Simulation summary

optB88-vdW//rev-vdW-DF2 run on H2O(ads) → OH(ads) + H(ads) on Ir(111) at a CO precoverage of 7.8 nm⁻², in-plane cell area 1.03 nm² (remark: not checked against measurements) finished: reaction energy (each species adsorbed separately) = 0.38 eV
RPBE//rev-vdW-DF2 run on the reaction CHCHCH* + O* → CHCHC* + OH* on Rh(100) (remark: not checked against measurements) finished: reaction energy (each species adsorbed separately) = 0.15 eV
HSE06-D3(BJ)//r²SCAN+rVV10 run on (100) surface of Si0.5Ge0.5 in the 2×1 reconstruction with one F at each end of every dimer, etch step (*Ge)(*Si)GeF2 + F2(g) → (*Si)GeF3 + *GeF (F2 breaking the Ge-Ge back bond; once the site has reacted with 1 F2), reactive Ge, pre-reaction bond lengths F 1.72, F 1.78, Si 2.40, Ge 2.43 Å, 2.43 Å bond broken, 1.22 nm² supercell (remark: not checked against measurements; one random arrangement of the alloy) finished: reaction energy (from the separated reactants to the product) = -5.64 eV, reaction energy (from the separated reactants to the product, at the best site found) = -5.84 eV
optB88-vdW//rev-vdW-DF2 run on the reaction cyclo[CCH2CHCHCHCHCH2CH]* → cyclo[CCCH2CHCHCHCHCH2]* + H* on Al/Cu-terminated θ-CuAl2(101) (remark: not checked against measurements; the surface itself rearranges) finished: reaction energy (each species adsorbed separately) = 0.31 eV
rev-vdW-DF2 run on reaction Cu(CF3C(O)CC(CF3)O)(cod)* → Cu(cod)* + CF3C(O)CC(CF3)O* on Cu(111), cod: 1,5-cyclooctadiene (remark: this method puts whole depositions too far uphill) finished: reaction energy (each species adsorbed separately) = -0.05 eV
r²SCAN+rVV10//rev-vdW-DF2 run on the reaction Al(N(CH3)2)(iPr-amd)* → Al(iPr-amd)* + N(CH3)2* on Al/Cu-terminated η2-CuAl(001) (axes b < c < a), iPr-amd: N,N'-diisopropylacetamidinate (remark: this method puts whole depositions too far uphill) finished: reaction energy (each species adsorbed separately) = 0.75 eV
optB88-vdW//rev-vdW-DF2 run on reaction Hf(N(CH3)2)(NH2)(Cp)* → Hf(N(CH3)2)(Cp)* + NH2* on Hf/N-terminated HfN(100) (remark: this method puts whole depositions too far uphill) finished: reaction energy (each species adsorbed separately) = 0.48 eV
optB88-vdW//rev-vdW-DF2 run on H–O bond cleavage in OH* on Al-terminated D0₂₃-ZrAl3(110) (remark: not checked against measurements) finished: reaction energy (each species adsorbed separately) = -0.58 eV
r²SCAN+rVV10 run on bare GaAs(110) facet, reaction Si2Cl6 → SiCl3* + SiCl3* (dissociative adsorption; SiCl3 = trichlorosilyl), A = 1.35 nm² per surface cell (remark: not checked against measurements) finished: reaction energy (from the separated reactants to the product) = -1.36 eV
r²SCAN+rVV10//rev-vdW-DF2 run on the reaction H2O* + O* → 2 OH* on Si-terminated HfSi(210) (axes b < c < a) (remark: not checked against measurements) finished: reaction energy (each species adsorbed separately) = 0.29 eV
optB88-vdW//rev-vdW-DF2 run on surface dissociation step SiFCH3* + * → SiCH3* + F* on Co/Si-terminated CoSi2(110) (remark: not checked against measurements) finished: reaction energy (each species adsorbed separately) = -0.07 eV
RPBE//rev-vdW-DF2 run on the reaction CH3CH2CH2C* → CH3CH2CHC* + H* on Al-terminated Ni2Al3(10-11) (remark: not checked against measurements) finished: reaction energy (each species adsorbed separately) = 0.36 eV
RPBE//rev-vdW-DF2 run on the reaction SiH2OCH(CH3)2* → SiHOCH(CH3)2* + H* on Si/Ti-terminated C54-TiSi2(131) (axes a < b < c) (remark: not checked against measurements) finished: reaction energy (each species adsorbed separately) = 0.11 eV
RPBE//rev-vdW-DF2 run on the reaction HCOOH* → HCOO* + H* on Ru(0001) precovered with 2.9 tmm per nm², 1.02 nm² cell, tmm: trimethylenemethane (remark: not checked against measurements) finished: reaction energy (each species adsorbed separately) = -0.98 eV
optB88-vdW//rev-vdW-DF2 run on the reaction AlH2(iPr-amd)* → AlH(iPr-amd)* + H* on Al-terminated NiAl(100), iPr-amd: N,N'-diisopropylacetamidinate (remark: this method puts whole depositions too far uphill) finished: reaction energy (each species adsorbed separately) = -0.21 eV
rev-vdW-DF2 run on reaction Ru(dmbd)* → Ru* + dmbd* on Al/Ru-terminated RuAl(110), dmbd: 2,3-dimethylbutadiene (remark: this method puts whole depositions too far uphill) finished: reaction energy (each species adsorbed separately) = 0.17 eV